Crystal	Symmetry	Case	Method	Result
Si3C2	Cm	-1.6% biaxial strain in the (001) plane	hybrid DFT (HSE06)	cell volume per atom 11 Å³/atom
HfSiCSn	R3m	-	AM05	calculated bandgap 0.0 eV
CaLu2O4	Cmcm	-	DFT-PBEsol	bulk modulus B 139 GPa
SrLa2Hg3	P4/mmm	+1.5% shear strain between [100] and [001]	DFT-PBEsol	calculated bandgap 0.0 eV
CuAgCdGeTe4	I-4	-	DFT-PBEsol	polycrystalline shear wave velocity 1.692 km s⁻¹; Debye temperature from elastic constants 183.1 K
RbK2Cu3Cl6	C2/m	-	DFT-PBEsol	GH 1.37 GPa; polycrystalline Young's modulus (Hill) 3.94 GPa; maximum zone-centre phonon frequency ω_max of the modelled cell 426.3 1/cm; mixing energy relative to KCuCl2 and RbCuCl2 in the R-3m structure 0.414 meV atom⁻¹; νH 0.438; longitudinal sound speed in the polycrystalline material 2.410 km s⁻¹
HgBe3S2Se2	Pmm2	-1.6% biaxial strain in the (001) plane	evGW0@r2SCAN	calculated smallest valence-to-conduction band gap at the same k-point 2.756 eV
BaMgZnAl	F-43m	at 1.5 GPa	DFT (LDA)	cell volume per atom 23 Å³/atom
Ca3In2Ga	Cmmm	-	DFT (r2SCAN)	density of electronic states g(E) within roughly 0.2 eV on either side of the Fermi level 0.409 states/eV per atom; ħω_p (directional average) 6.122 eV; direction-averaged ρλ 12.62 10⁻¹⁶ Ω m²
Cd4Se3O	P-43m	-	LAK	E_form -0.9 eV per atom
AgHg2InS4	I-42m	+2% uniaxial strain along [001]	r2SCANh	calculated smallest valence-to-conduction band gap at the same k-point 0.868 eV; strain energy per atom 0.772 meV atom⁻¹; tension-positive uniaxial stress 0.506 GPa
ordered Sn0.5Si0.5O2	Cmmm	at 5 GPa	GW (G₀W₀@HSE06)	calculated smallest valence-to-conduction band gap at the same k-point 5.408 eV
Ca3Si5	P-62m	-	hybrid DFT (HSE06)	lowest optical phonon frequency at Γ (imaginary shown as negative) 142.1 1/cm
ScZr4Tl	Cmmm	-	hybrid DFT (HSE06)	Debye temperature from elastic constants 289.4 K
AlPO2S2	P1	-	DFT-PBEsol	lowest optical phonon frequency at Γ (imaginary shown as negative) 97.24 1/cm
L21 AuAgZn2	-	on the lattice of ScAgZn2	DFT (LDA)	calculated bandgap 0.0 eV